Calculated properties

| formula | case | method | remark | result |
|---|---|---|---|---|
| interstitial O close to the a-Al2O3/(-201)-oriented β-Ga2O3 interface | 0.7 Å into the β-Ga2O3 from interface 1, bonded to 1 Al + 1 Ga + 1 O at charge +1, bonded to 3 Al at charge -2 | HSE | one site in one model; this method missed its lab check | (+1/0) CTL referenced to the VBM of β-Ga2O3 1.29 eV; transition level below conduction band of β-Ga2O3 (+1/0) 2.91 eV; (+1/0) charge transition level above the VBM of amorphous Al2O3 0.60 eV; trap depth below the conduction band of amorphous Al2O3, +1/0 transition 4.83 eV |
| W on Ga's site with added H near the interface of amorphous SiO2 on β-Ga2O3(-201) | 2.6 Å from interface 1 on the β-Ga2O3 side | r²SCAN | one site in one model; one charge is only metastable; includes a wider rearrangement of the stack; its depth differs with its charge; not checked against measurements | (+1/0) CTL referenced to the VBM of β-Ga2O3 3.28 eV |